Simulation summary

According to RPBE, Hf diffusion along the Σ7 (21-30)[0001] symmetric tilt grain boundary in hcp Ru (remark: the same calculation in r2SCAN missed its lab check) has a diffusion activation energy along [4-510], including any defect formation of 4.68 eV.
At the HISS level, the gallium-vacancy pair (Ga$_{\mathrm{As}}$–V$_{\mathrm{As}}$) in gallium arsenide (GaAs) (net spin moment: 1 μB for charge -2, 0 μB for charge -3, metastable defect configuration for charge -2) (remark: one charge is never the lowest (negative U); the same atoms are lower as another defect) shows a mass-weighted atomic displacement between the relaxed -2 and -3 charge states of 2.82 amu^½ Å and a largest atom displacement on changing charge state, -2/-3 of 0.15 Å.